{"formula": "BaPdBi3", "sg": "Pmn21", "xc": "r2SCAN+rVV10", "Ba 5p electron count per atom (filled states)": 6.0, "mean energy of the filled barium 5p states measured from the Fermi level [eV]": -14.02, "Pd 4d electron count per atom (filled states)": 9.4, "mean energy of the filled palladium 4d states measured from the Fermi level [eV]": -3.31, "Bi 6s electron count per atom (filled states)": 1.9, "mean energy of the filled bismuth 6s states measured from the Fermi level [eV]": -10.99}
{"formula": "C₉H₆N₃O₇Tb", "sg": "P-1", "xc": "r2SCAN+rVV10", "Tb 5d electron count per atom (filled states)": 1.2, "centroid of the occupied Tb 5d PDOS (E_VBM = 0) [eV]": -4.34, "C 2p electron count per atom (filled states)": 2.2, "centroid of the occupied C 2p PDOS (E_VBM = 0) [eV]": -5.70, "O 2p electron count per atom (filled states)": 4.7, "centroid of the occupied O 2p PDOS (E_VBM = 0) [eV]": -3.83}
{"formula": "C₂₆H₂₆BrN₃O₃", "sg": "P1", "xc": "r2SCAN+rVV10", "N 2p electron count per atom (filled states)": 3.5, "centroid of the occupied N 2p PDOS (E_VBM = 0) [eV]": -3.68, "Br 4p electron count per atom (filled states)": 5.0, "centroid of the occupied Br 4p PDOS (E_VBM = 0) [eV]": -2.17}
{"formula": "potassium thallium tungsten chloride KTl₂WCl₈", "sg": "P2/m", "xc": "r2SCAN+U+rVV10", "Cl 3p electron count per atom (filled states)": 5.4, "centroid of the occupied Cl 3p PDOS (E_VBM = 0) [eV]": -2.67}
{"formula": "Fe-Sn compound Fe₅Sn₇", "sg": "I4mm", "xc": "r2SCAN meta-GGA", "Fe 3d electron count per atom (filled states)": 6.8, "mean energy of the filled iron 3d states measured from the Fermi level [eV]": -2.77, "Sn 5s electron count per atom (filled states)": 1.5, "mean energy of the filled tin 5s states measured from the Fermi level [eV]": -7.54, "Sn 5p electron count per atom (filled states)": 2.7, "mean energy of the filled tin 5p states measured from the Fermi level [eV]": -3.68}
{"formula": "bismuth gallium selenide BiGaSe", "sg": "P3m1", "xc": "r2SCAN+rVV10", "Ga 4p electron count per atom (filled states)": 1.8, "Se 4p electron count per atom (filled states)": 4.4, "mean energy of the filled selenium 4p states measured from the Fermi level [eV]": -3.62}
{"formula": "MnCO3", "sg": "P2/c", "xc": "r2SCAN+U", "Mn 3d electron count per atom (filled states)": 5.2, "centroid of the occupied Mn 3d PDOS (E_VBM = 0) [eV]": -2.24, "C 2p electron count per atom (filled states)": 1.4, "centroid of the occupied C 2p PDOS (E_VBM = 0) [eV]": -7.12, "O 2p electron count per atom (filled states)": 4.9, "centroid of the occupied O 2p PDOS (E_VBM = 0) [eV]": -4.32}
{"formula": "silver protactinium selenide Ag₇PaSe₆", "sg": "R3", "xc": "r2SCAN meta-GGA", "Ag 4d electron count per atom (filled states)": 9.8, "centroid of the occupied Ag 4d PDOS (E_VBM = 0) [eV]": -3.89, "Pa 6d electron count per atom (filled states)": 2.8, "Pa 5f electron count per atom (filled states)": 1.7, "centroid of the occupied Pa 5f PDOS (E_VBM = 0) [eV]": -1.00, "Se 4p electron count per atom (filled states)": 4.6}
{"formula": "strontium platinum zirconium oxide Sr₄PtZr₃O₁₂", "sg": "P-1", "xc": "r2SCAN meta-GGA", "Pt 5d electron count per atom (filled states)": 7.6, "centroid of the occupied Pt 5d PDOS (E_VBM = 0) [eV]": -3.69, "Zr 4d electron count per atom (filled states)": 1.8, "centroid of the occupied Zr 4d PDOS (E_VBM = 0) [eV]": -3.57, "O 2p electron count per atom (filled states)": 5.1, "centroid of the occupied O 2p PDOS (E_VBM = 0) [eV]": -2.63}
{"formula": "Zr-Ru-Ir-Ga compound ZrRuIrGa", "sg": "F-43m", "xc": "r2SCAN meta-GGA", "Zr 4d electron count per atom (filled states)": 2.9, "mean energy of the filled zirconium 4d states measured from the Fermi level [eV]": -3.71, "Ru 4d electron count per atom (filled states)": 7.4, "mean energy of the filled ruthenium 4d states measured from the Fermi level [eV]": -2.77, "Ir 5d electron count per atom (filled states)": 8.0, "mean energy of the filled iridium 5d states measured from the Fermi level [eV]": -3.70}
{"formula": "HfZrTiPd4As4", "sg": "Pm", "xc": "r2SCAN meta-GGA", "Pd 4d electron count per atom (filled states)": 9.2, "mean energy of the filled palladium 4d states measured from the Fermi level [eV]": -3.74, "As 4s electron count per atom (filled states)": 1.6, "mean energy of the filled arsenic 4s states measured from the Fermi level [eV]": -12.08, "As 4p electron count per atom (filled states)": 3.7, "mean energy of the filled arsenic 4p states measured from the Fermi level [eV]": -4.15}
{"formula": "Co3RhTe8", "sg": "C2/m", "xc": "r2SCAN+rVV10", "Co 3d electron count per atom (filled states)": 8.0, "mean energy of the filled cobalt 3d states measured from the Fermi level [eV]": -1.61, "Rh 4d electron count per atom (filled states)": 8.4, "mean energy of the filled rhodium 4d states measured from the Fermi level [eV]": -2.74, "Te 5s electron count per atom (filled states)": 1.9, "mean energy of the filled tellurium 5s states measured from the Fermi level [eV]": -11.53}
{"formula": "La-Ag-Zn compound La₃Ag₂Zn₇", "sg": "R-3m", "xc": "r2SCAN meta-GGA", "La 5d electron count per atom (filled states)": 2.9, "mean energy of the filled lanthanum 5d states measured from the Fermi level [eV]": -1.87, "La 4f electron count per atom (filled states)": 0.2, "mean energy of the filled lanthanum 4f states measured from the Fermi level [eV]": -1.30, "Ag 4d electron count per atom (filled states)": 9.8, "mean energy of the filled silver 4d states measured from the Fermi level [eV]": -5.24}
{"formula": "sodium thallium lanthanum chloride Na₂TlLaCl₆", "sg": "R3", "xc": "r2SCAN+rVV10", "Tl 6s electron count per atom (filled states)": 2.0, "centroid of the occupied Tl 6s PDOS (E_VBM = 0) [eV]": -2.69, "Tl 6p electron count per atom (filled states)": 0.7, "La 5d electron count per atom (filled states)": 1.5, "La 4f electron count per atom (filled states)": 0.2, "centroid of the occupied La 4f PDOS (E_VBM = 0) [eV]": -1.37}
{"formula": "copper cobalt oxide CuCoO₃", "sg": "R-3", "xc": "r2SCAN+U", "Cu 3d electron count per atom (filled states)": 9.0, "centroid of the occupied Cu 3d PDOS (E_VBM = 0) [eV]": -4.53, "Co 3d electron count per atom (filled states)": 7.1, "centroid of the occupied Co 3d PDOS (E_VBM = 0) [eV]": -2.36, "O 2p electron count per atom (filled states)": 5.0, "centroid of the occupied O 2p PDOS (E_VBM = 0) [eV]": -3.32}
{"formula": "RbBrF₆", "sg": "R-3", "xc": "r2SCAN meta-GGA", "Rb 4p electron count per atom (filled states)": 6.0, "centroid of the occupied Rb 4p PDOS (E_VBM = 0) [eV]": -7.26, "Br 4p electron count per atom (filled states)": 2.2, "centroid of the occupied Br 4p PDOS (E_VBM = 0) [eV]": -7.01, "F 2p electron count per atom (filled states)": 5.4, "centroid of the occupied F 2p PDOS (E_VBM = 0) [eV]": -2.62}
{"formula": "Ti-Nb-Zn compound Ti₅NbZn₄", "sg": "P4/mmm", "xc": "r2SCAN meta-GGA", "Ti 3d electron count per atom (filled states)": 3.1, "mean energy of the filled titanium 3d states measured from the Fermi level [eV]": -1.39, "Nb 4d electron count per atom (filled states)": 4.5, "mean energy of the filled niobium 4d states measured from the Fermi level [eV]": -1.52, "Zn 3d electron count per atom (filled states)": 9.9, "mean energy of the filled zinc 3d states measured from the Fermi level [eV]": -7.32}
{"formula": "Cu₄Ca₂GeSb₃", "sg": "P-4m2", "xc": "r2SCAN meta-GGA", "Cu 3d electron count per atom (filled states)": 9.8, "mean energy of the filled copper 3d states measured from the Fermi level [eV]": -3.26, "Ge 4s electron count per atom (filled states)": 1.7, "mean energy of the filled germanium 4s states measured from the Fermi level [eV]": -7.98, "Ge 4p electron count per atom (filled states)": 3.1, "mean energy of the filled germanium 4p states measured from the Fermi level [eV]": -3.29}
{"formula": "ZrTi2Cu2Zn2", "sg": "C2/m", "xc": "r2SCAN meta-GGA", "Zn 3d electron count per atom (filled states)": 9.9, "mean energy of the filled zinc 3d states measured from the Fermi level [eV]": -7.14}
{"formula": "barium magnesium tantalum oxide Ba₃MgTa₂O₉", "sg": "P-3m1", "xc": "r2SCAN meta-GGA", "Ba 5p electron count per atom (filled states)": 5.9, "centroid of the occupied Ba 5p PDOS (E_VBM = 0) [eV]": -10.28, "Ta 5d electron count per atom (filled states)": 2.4, "centroid of the occupied Ta 5d PDOS (E_VBM = 0) [eV]": -3.25, "O 2p electron count per atom (filled states)": 5.1, "centroid of the occupied O 2p PDOS (E_VBM = 0) [eV]": -1.86}
{"formula": "lanthanum nickel arsenide LaNi₅As₂", "sg": "Immm", "xc": "r2SCAN meta-GGA", "La 5d electron count per atom (filled states)": 2.4, "mean energy of the filled lanthanum 5d states measured from the Fermi level [eV]": -2.95, "La 4f electron count per atom (filled states)": 0.2, "mean energy of the filled lanthanum 4f states measured from the Fermi level [eV]": -1.93, "Ni 3d electron count per atom (filled states)": 8.8, "mean energy of the filled nickel 3d states measured from the Fermi level [eV]": -1.99}
{"formula": "C₈H₂Cl₂O₄Zn", "sg": "P2₁/c", "xc": "r2SCAN+rVV10", "Zn 3d electron count per atom (filled states)": 9.9, "centroid of the occupied Zn 3d PDOS (E_VBM = 0) [eV]": -4.64, "H 1s electron count per atom (filled states)": 0.7, "centroid of the occupied H 1s PDOS (E_VBM = 0) [eV]": -5.85, "C 2p electron count per atom (filled states)": 2.4, "centroid of the occupied C 2p PDOS (E_VBM = 0) [eV]": -5.16}
{"formula": "scandium tantalum aluminum carbide Sc₂Ta₄Al₃C₃", "sg": "C2/c", "xc": "r2SCAN meta-GGA", "Sc 3d electron count per atom (filled states)": 1.8, "mean energy of the filled scandium 3d states measured from the Fermi level [eV]": -2.46, "Ta 5d electron count per atom (filled states)": 3.9, "mean energy of the filled tantalum 5d states measured from the Fermi level [eV]": -3.31, "Al 3p electron count per atom (filled states)": 2.4, "mean energy of the filled aluminum 3p states measured from the Fermi level [eV]": -3.27}
{"formula": "In-Ga-Bi compound In₅Ga₄Bi₂", "sg": "C2/m", "xc": "r2SCAN meta-GGA", "In 5s electron count per atom (filled states)": 1.3, "mean energy of the filled indium 5s states measured from the Fermi level [eV]": -4.59, "In 5p electron count per atom (filled states)": 1.6, "Ga 4s electron count per atom (filled states)": 1.2, "mean energy of the filled gallium 4s states measured from the Fermi level [eV]": -5.98, "Ga 4p electron count per atom (filled states)": 2.0}